Q: What does r2SCAN give for Sb_i in amorphous Cu50Zr50 (geometry-optimized from the largest cavities, site average) (remark: not checked against measurements; a learned potential made the glass; other atoms move most in some hops)?
A: The solution energy at the saddle point of the lowest-barrier hop, relative to bulk Sb is 0.21 eV.

Q: What does PBE0-D3(BJ)//ωB97X-D3(BJ) give for the gas-phase abstraction Al(C2H5)3 + NH2 → Al(C2H4)(C2H5)2 + NH3?
A: The ΔH_rxn at 298 K is -90.8 kJ mol⁻¹.

Q: What does r²SCAN+rVV10 give for MoCl5 on clean Ni(111) (non-dissociative adsorption, θ = 1.20 nm⁻²)?
A: The net QTAIM charge of the adsorbate is -1.12 e, the work function change upon adsorption is 0.91 eV and the absolute Hirshfeld spin moment of the adsorbate is 2.11 Bohr magnetons.

Q: What does HSE06-D3(BJ)//r²SCAN+rVV10 with a CCSD(T) cluster correction give for the etch step (*Si)3Si• + PF5(g) → (*Si)3SiF + PF4(g) (the dangling bond taking F from PF5) on Si(111), with one F on each top Si atom (1.15 nm² cell) (remark: not checked against measurements)?
A: The desorption energy of the volatile product is 0.17 eV.

Task: estimate the r²SCAN+rVV10 result for the reaction Si-Si + H2 → Si-H + H-Si of one molecule with one Si-Si bond in hydrogenated silicon-rich silicon nitride (SRN, a-SiN:H, H atomic fraction 13%) represented by Si52N56H16 (attack on one representative Si center with 1 H, 2 N and 1 Si neighbors, breaking its 2.37 Å bond to Si with 2 N and 2 Si neighbors at 105°, 115° and 124° to that bond) (remark: this method missed its lab check on reaction energies; the glass is a bond-switching model).
Answer: product-state energy with the free molecule plus empty glass as the zero of energy (negative = more stable) -0.29 eV

Q: What does r²SCAN on HSE06 geometries give for a complex of vanadium at the Si position and an interstitial F atom in 4H-carborundum in #186 (4H polytype, charge +1, spin 1/2, on the quasi-cubic site of Si, about C1 symmetry, nucleus: C with 3 Si at 1.82 to 1.87 Å and 1 V at 1.99 Å, 1.99 Å from the atom with the most spin)?
A: The Voronoi spin population of the atom is 0.011 electrons.

Q: What does PBEsol on HSE06 geometries give for a complex of F at the O position and a Mg vacancy in magnesium monoxide (charge 0, spin 1/2, about C4v symmetry, nucleus: Mg with 6 O at 2.04 to 2.15 Å, 2.15 Å from the atom with the most spin, mean of 4 alike) (remark: HSE06, which gave the structure, may spread the hole too far)?
A: The magnesium-25 quadrupole coupling constant eQV_zz/h is 1.19 MHz and the Voronoi spin population of the atom is -0.004 electrons.

Task: estimate the HSE06 result for Ag at the Hf position in monoclinic hafnium(IV) oxide in #14 (charge -2, spin 1/2, about C1 symmetry, nucleus: Ag with 4 O at 2.06 to 2.23 Å, part of the defect and with the most spin).
Answer: Voronoi spin population of the atom 0.534 electrons, s-projected spin magnetization within the atom's PAW sphere -0.005 electrons, PAW-sphere p spin population of the atom -0.002 electrons and N_d↑ − N_d↓ in the atom's PAW sphere 0.549 electrons

Task: estimate the RPBE result for interstitial N at the Σ5 (310)[001] symmetric tilt grain boundary in bcc Mo (one N atom per 0.31 nm² of boundary, pulled along its normal at 0 K with the lateral lattice held, 52-site bicrystal 5.2 Å across at its narrowest with boundaries 13 Å apart) (remark: not checked against measurements; a rearranged structure's, as it gave way in part first, so it may depend much on the loading steps; usually a few % past an instability).
Answer: ideal strength in tension, taken as the highest normal stress 24.2 GPa

Q: What does RPBE on r²SCAN geometries give for La_i in amorphous TiB2 (geometry-optimized from the largest cavities, site average) (remark: the same calculation in r2SCAN missed its lab check; a learned potential made the glass; other atoms move most in some hops; single hops understate the barrier to diffusion)?
A: The lowest single-hop migration barrier is 3.14 eV and the solution energy at the saddle point of the lowest-barrier hop, relative to bulk La is 4.13 eV.

Q: What does LC-ωPBE-D3(BJ)/SMD//B3LYP-D4 give for the wet-etch step in which aqueous H2PO4⁻ breaks the Ta-O bond of the Ta2O5 cluster model TaO(OH)2-OTaO(OH)2 (plus 3 explicit H2O, etchant conc. 1 M, route beginning with attachment of the incoming group to the metal) (remark: this method missed its lab check; includes the metal's uptake of water; the metal may hold too few waters; forms with a further bridge, which can be much lower, were left out)?
A: The ΔG of the reactant complex vs. separated reactants (25 °C) is -88.1 kJ mol⁻¹, the ΔG_TS1 relative to the sum of the isolated reactants (Ta–O bond making, T = 25 °C) is -70.6 kJ mol⁻¹, the free-energy difference at 25 °C (first intermediate, with the bond intact and a non-water entering group attached to the metal, minus separated reactants) is -124.3 kJ mol⁻¹, the Gibbs free energy of the second transition state (H transfer) relative to the separated reactants at 25 °C is -102.8 kJ mol⁻¹, the G_rel of intermediate 2 after coordination of a new non-water ligand to the metal and before bond cleavage (25 °C, reference: separated reactants) is -107.0 kJ mol⁻¹ and the relative Gibbs energy of TS3 (Ta-O scission, 25 °C, separated reactants = 0) is -71.7 kJ mol⁻¹.

Q: What does rev-vdW-DF2 give for the B adatom on W(100) (1.2 B/nm², most stable site)?
A: The Δr_max (host atoms) is 0.37 Å and the host strain energy E_strain is 0.62 eV.

Task: estimate the binary-encounter-Bethe (BEB) theory on G0W0 levels//ωB97X-D3(BJ) result for gaseous WF5(NiPr2) (name: (diisopropylamido)pentafluorotungsten) (remark: not checked against measurements).
Answer: peak value of the total electron ionisation cross-section Q_ion 28.1 Å² and electron energy at the ionization cross section maximum 90 eV

Q: What does rev-vdW-DF2 give for decomposition of adsorbed CH3OH to adsorbed CH3 and adsorbed OH on Ru(0001) with 11.8 preadsorbed O atoms per nm² (surface cell area 1.02 nm²) (remark: the barrier may be too high, as the path starts above the reactants' lowest state)?
A: The carbon-oxygen distance in the activated complex (bond being broken) is 2.10 Å, the ν_imag of the transition state (magnitude, slab frozen) is 502 1/cm, the net charge on the adsorbate at the saddle point (Bader partitioning) is -0.14 e and the ΔE_ZPE‡ for the forward reaction is -0.17 eV.

Q: What does r²SCAN ΔSCF on r²SCAN+rVV10 geometries give for a C atom (bonded to H, N and C; one of 2 alike) of intact adsorbed pyridine on amorphous Ta2O5 with 4.7 OH per nm² (coverage 0.79 per nm²) (remark: not checked against measurements; one small patch, and a learned potential made the glass; the surface is metastable, as it has a lower form)?
A: The C 1s XPS binding-energy shift relative to C bonded to H, N and C in gaseous C5H5N is -0.91 eV, the initial-state part of the C 1s shift (relative to C bonded to H, N and C in gaseous pyridine) is 0.44 eV and the final-state (screening) part of the C 1s shift (relative to C bonded to H, N and C in gaseous pyridine) is -1.35 eV.

Task: estimate the HSE06 result for N on O's site next to N on O's site in monoclinic ZrO2 in P21/c (charge +1, spin 1/2, on the O site with 3 Zr at a mean 2.09 Å and the O site with 3 Zr at a mean 2.09 Å, about C1 symmetry, nucleus: Zr with 6 O at 2.04 to 2.30 Å and 1 N at 2.22 Å, 3.07 Å from the atom with the most spin).
Answer: atomic f spin population ρ_f (PAW sphere) 0.001 electrons

Q: What does r²SCAN+rVV10 on rescaled r²SCAN geometries give for an interstitial N atom in tungsten silicide in #139 (p(NH3) = p(H2) = 1 bar, assuming no compound formation) (remark: not checked against measurements)?
A: The log10 of the nitrogen solubility (atoms per host atom) at 100 °C is -50.2, the log10 of the nitrogen solubility (atoms per host atom) at 400 °C is -27.3 and the log10 of the nitrogen solubility (atoms per host atom) at 800 °C is -16.5.

Q: What does r2SCAN give for Rh diffusing by the vacancy mechanism in pentatitanium trisilicide in #193 (Ti-site substitutional–vacancy pair, vacancy also on the Ti site)?
A: The m_Rh, lowest-energy state is 0.01 Bohr magnetons, the defect relaxation volume in the ground state is -12.1 Å³, the closest Rh-Si contact in the lowest-energy structure is 2.50 Å and the closest Rh-Ti contact in the lowest-energy structure is 2.61 Å.

Q: What does PBEsol on HSE06 geometries give for Tc on Sn's site in rutile SnO2 in P42/mnm (charge +1, spin 1, about C2h symmetry, nucleus: Sn with 6 O at 2.05 to 2.13 Å, 3.74 Å from the atom with the most spin, mean of 2 alike) (remark: the isotropic part lacks core polarization)?
A: The isotropic component of the tin-119 hyperfine tensor is -56.4 MHz and the anisotropic ¹¹⁹Sn hyperfine coupling constant b (A∥ = a + 2b) is -2.95 MHz.

Task: estimate the RPBE result for In migration along the fcc Rh Σ11 (113)[1-10] symmetric tilt GB (remark: the same calculation in r2SCAN missed its lab check).
Answer: diffusion activation energy along [1-10], including any defect formation 2.26 eV, diffusion activation energy along [33-2], including any defect formation 2.91 eV, activation energy in the easiest direction minus the bulk value -0.90 eV and difference between grain-boundary and bulk activation energies plus segregation energy (lowest-barrier direction) -1.24 eV

Q: What does r2SCAN give for an added oxygen atom in amorphous Ru50Zr50 (in one cell, at the highest saddle of the easiest endless path, with nearby atoms Zr 2.04, Zr 2.04, Ru 2.06 Å away) (remark: a learned potential made the glass)?
A: The QTAIM charge on O is -1.28 e, the O partial volume (approx.) is 8.4 Å³ and the maximum atomic displacement in the host (occurring for Ru) is 0.36 Å.

Q: What does ωB97M-V/SMD//B3LYP-D4 give for the aqueous cleavage of the Si-N bond of Si(NH2)2(OH)-NHSiH3 (a cluster model of silicon nitride) by HF (2 further explicit waters, etchant at 1 mol/L, associative path) (remark: this method missed its lab check)?
A: The ΔG of the reactant complex vs. separated reactants (25 °C) is -1.5 kJ mol⁻¹, the ΔG_TS1 relative to the sum of the isolated reactants (Si–O bond making, T = 25 °C) is 15.7 kJ mol⁻¹, the G_rel of the 1st intermediate (adduct, T = 25 °C, referenced to separated reactants) is -0.8 kJ mol⁻¹, the free energy of intermediate 2 (an adduct) with respect to the isolated reactants at 25 °C is -8.5 kJ mol⁻¹, the G_rel of the 3rd intermediate (adduct, T = 25 °C, zero at isolated reactants) is -35.0 kJ mol⁻¹ and the free energy ΔG at 25 °C of transition state 4 (formation of the Si-F bond) relative to the free reactants is 2.1 kJ mol⁻¹.

Task: estimate the RPBE result for a single Pt adatom at a close-packed step of Al(100) (remark: the same calculation in r2SCAN+rVV10 missed its lab check on barriers).
Answer: upper-terrace diffusion barrier (hopping) 0.024 eV, diffusion barrier for hopping along the lower step edge 0.664 eV, interlayer hopping barrier E_a, upper step edge → lower terrace 1.602 eV, E_ES (hopping), descent saddle relative to terrace saddle -0.169 eV, exchange barrier for interlayer transport down the step, measured from the upper-edge site 0.402 eV and Ehrlich–Schwöbel barrier via atomic exchange (saddle-point energy at the step minus that on the terrace) -1.369 eV

Task: estimate the HSE06 result for Mn diffusing interstitially in boron nitride in #216 (path: the lowest for long-range travel, charge +2) (remark: a change of spin could lower the barrier; a rival form or path lies close; not checked against measurements).
Answer: volume of migration, defined as +∂E_m/∂p 1.3 Å³, strain derivative of the migration barrier for biaxial strain in the (001) plane (tensile positive), minimum over orientations -79 meV/%, strain derivative of the migration barrier for biaxial strain in the (001) plane (tensile positive), maximum over orientations 1 meV/%, minimum strain derivative of the migration barrier over orientations, uniaxial stress along [110] (tensile strain positive) -170 meV/% and (∂E_m/∂ε)_max over orientations, uniaxial stress along [110], tension positive 171 meV/%

Task: estimate the HSE06 on r²SCAN geometries result for a Zn atom (bonded to 4 O; to 5 O without the defect; 3.28 Å from the defect) at interstitial H (charge +1; as a hydroxyl; nearest metals Ga at 2.4 Å, Zn at 2.6 Å, Zn at 2.6 Å, Ga at 2.8 Å and Zn at 3.1 Å) in amorphous 1:3:6 indium-gallium-zinc oxide (remark: such values missed their lab check; a learned potential made the glass).
Answer: nuclear quadrupole coupling constant C_Q of ⁶⁷Zn 36.6 MHz

Task: estimate the CCSD(T)//ωB97X-D3(BJ) result for gas-phase WF4Cl2 fragmenting into WF4Cl and atomic chlorine (remark: not checked against measurements; some of this molecule's thresholds have a large triples correction).
Answer: BDE(0 K) 2.86 eV

Q: What does r²SCAN+rVV10 give for one B atom on isolated single-layer h-BN with a tetravacancy (N + 3 nearest neighbours) whose 6 rim atoms are O-substituted (atom at the site where it lands)?
A: The guest harmonic frequency ω (highest mode, sheet held rigid) is 1206 1/cm, the harmonic wavenumber ν̃ of the 2nd highest guest mode (rigid membrane) is 469 1/cm and the ω_harm of the guest (3rd highest mode, frozen sheet) is 306 1/cm.

Q: What does r2SCAN give for an O atom (neighbours Ga at 1.85 Å (which has 4 O), Ga at 1.97 Å (4 O), Ga at 2.35 Å (5 O), In at 2.42 Å (6 O); 2.65 Å from the defect) at an O vacancy (charge +1; the missing O was bonded to 1 In and 2 Ga; nearest metals Ga at 2.0 Å, In at 2.0 Å, Ga at 2.5 Å, Ga at 3.0 Å and Ga at 3.4 Å) in amorphous indium gallium oxide with an atomic In:Ga ratio of 1:2 (remark: not checked against measurements; a learned potential made the glass; this form is never the stable one in HSE06)?
A: The A_iso(¹⁷O) is -39.6 MHz, the principal ¹⁷O HFCC (smallest in magnitude) is -30.9 MHz, the principal value of A(¹⁷O) with the second-largest magnitude is -31.2 MHz and the ¹⁷O hyperfine coupling A_zz (largest-magnitude principal value) is -56.8 MHz.

Task: estimate the G₀W₀@r²SCAN + r²SCAN+rVV10 relaxation energies result for Li at the Al position in ordered AlSb0.75As0.25 in #215 (atomically ordered alloy) (remark: spin-orbit coupling matters here, and is left out; not converged with the cell's size; not checked against measurements).
Answer: E(-/2-) - E_VBM 0.62 eV

Task: estimate the LAK on r²SCAN geometries result for a Zn atom (bonded to 4 O; to 5 O without the defect; 2.40 Å from the defect) at an O vacancy (charge +2; the missing O was bonded to 2 In and 2 Zn; nearest metals Zn at 2.3 Å, Zn at 2.4 Å, In at 2.4 Å, In at 2.7 Å and Zn at 2.9 Å) in amorphous indium zinc oxide with an atomic In:Zn ratio of 1:5 (remark: such values missed their lab check; a learned potential made the glass).
Answer: nuclear quadrupole coupling constant C_Q of ⁶⁷Zn 18.6 MHz

Q: What does r2SCAN give for Si at the N position in divanadium nitride in #162 (most favorable crystallographically distinct site, rich conditions limited only by the pure elements or spontaneous vacancies, no other intermetallics or compounds included) (remark: not checked against measurements)?
A: The defect formation energy of dissolved Si, V-rich chemical potentials, bulk Si reference is 2.27 eV and the defect formation energy of dissolved Si, N-rich chemical potentials, bulk Si reference is 5.55 eV.

Task: estimate the r2SCAN result for Si3Ge (space group P-4m2) in which Zn replaces 2.08% of the Si atoms (7.5×10²⁰ cm⁻³) (long-range-ordered alloy, q = 0 dopant with periodic images, nearest neighbors 2 Si and 2 Ge, r2SCAN lattice of the undoped host, site point group mm2, no SOC) (remark: not checked against measurements; another form is close in energy, and other methods may prefer it).
Answer: energy of the conduction-band valley on the Γ→Z line at 0.33 of its length relative to the CB minimum, undoped host 0.189 eV and change on doping in the energy of the conduction valley at 0.33 of the way from Γ to Z relative to the band edge 0.007 eV